First-principles data

HSE06 gives In3GaAs3Sb (Pm, No. 6) (remark: doubtful: the step to a band edge, which was taken from another method's bands, may not hold here) a computed E_gap of 0.00 eV.